Calculated properties

Formula	Symmetry	System	expt.	Method	Remark	Result
cubic ordered Nb3In0.5Ga0.5	Pm-3, #200	+2.4% uniaxial strain along [111]	-	HSE03	doubtful: the cells may differ in a second way, such as a distortion that only some of them made, so their differences needn't come from the stated change	DOS near EF (about ±0.2 eV) 1.034 states/eV per atom
monoclinic calcium cobalt fluoride (CaCoF5)	C2/m, #12	-3% biaxial strain in the (001) plane	-	HSE06	-	total magnetic moment per atom 0.00 Bohr magnetons per atom
monoclinic C10H8As3O6Ta	C2, #5	-	-	PBEsol	-	effective mass of electrons 1.04 m₀
monoclinic Sn3NbS2Se6	P2/m, #10	-	-	rev-vdW-DF2	-	mean bond length between the Nb site and its 6 nearest neighbours 2.622 Å
CaMgAuSi2	I-4m2	on the lattice of SrMgAuSi2	-	LDA	-	DOS near EF (about ±0.2 eV) 0.224 states/eV per atom
cubic Fe-Zn compound FeZn12	Im-3, #204	-	-	PBEsol	-	average volume per atom 14.1 Å3/atom
tetragonal calcium ruthenium oxide (CaRuO4)	I4_1/amd, #141	-2% biaxial strain in the (001) plane	-	MACE-MPA-0 (machine-learned potential)	-	average volume per atom 15.0 Å3/atom
paraelectric lithium tantalate	-	+4.5% shear strain between [0001] and [1-100]	unstrained LiTaO3 (R3c): smallest direct gap 4.9 eV (298 K)	GW (G0W0 from PBE)	-	computed Eg^dir 4.627 eV
tetragonal tungsten silicide (W3Si2)	P4/mbm, #127	-	-	r2SCAN+SOC	-	DOS near EF (about ±0.2 eV) 0.454 states/eV per atom
monoclinic C4H12Br4CuN2	C2/c, #15	at 9 GPa	-	LDA	-	average volume per atom 8.9 Å3/atom
orthorhombic Be4HgS3Se2	Imm2, #44	-	-	r2SCAN	-	enthalpy of formation -0.86 eV/atom
orthorhombic yttrium indium platinum oxide (YInPt2O7)	Imma, #74	-	-	r2SCAN	-	average volume per atom 11.7 Å3/atom
monoclinic ordered In0.5Al0.5O	Cm, #8	-	-	r2SCAN	doubtful: it relaxed to a cell whose proportions differ from the given one's by over 8%	hole effective mass (harmonic mean over directions) 0.344 m₀
tetragonal Zr-Pd-Cu compound Zr2PdCu	P4/mmm, #123	+1% uniaxial strain along [110]	-	r2SCAN	-	computed bandgap 0.00 eV
orthorhombic scandium gallium aluminum nitride (ScGa2AlN4)	Pmm2, #25	-	-	PET-OMat-S (machine-learned potential)	without LO-TO splitting	highest Γ-point phonon frequency 697 cm-1
cubic Co-In compound CoIn2	Fm-3m, #225	on the lattice of PdIn2	-	r2SCAN	-	compression modulus 46 GPa
rhombohedral Rh-Cu-Al compound RhCu3Al3	R3m, #160	-	-	LDA	-	computed bandgap 0.00 eV
tetragonal Ta-Pd compound Ta5Pd2	I4/mmm, #139	+3.6% uniaxial strain along [100], other dimensions held	-	r2SCAN	-	DOS near EF (about ±0.2 eV) 0.856 states/eV per atom; σ (uniaxial, tension positive) 9.147 GPa
Ni5Cu4Ge2Sb	P3m1	-	-	HSE06	-	DOS near EF (about ±0.4 eV) 0.311 states/eV per atom
In3GaAs4	I4/mmm	at 0.5 GPa	-	r2SCAN+D3(BJ)	-	DOS near EF (about ±0.2 eV) 0.532 states/eV per atom
monoclinic indium gallium aluminum antimonide (InGa3AlSb5)	Cm, #8	-	-	PBEsol	doubtful: it relaxed to a cell whose proportions differ from the given one's by over 8%	lowest q = 0 optical phonon frequency ν_opt (minus sign if imaginary) 29.22 cm-1
tetragonal Pt-Ni-Au compound Pt5NiAu4	P4/mmm, #123	-	-	PET-OMat-S (machine-learned potential)	without LO-TO splitting	highest Γ-point phonon frequency 232 cm-1
tetragonal Mg4S2SeTe	I-42m, #121	-	-	PBEsol	doubtful	hole effective mass (harmonic mean over directions) 1.012 m₀
tetragonal lithium gold aluminum selenide (LiAuAl2Se4)	I-42m, #121	-	-	HSE06	-	computed bandgap 2.21 eV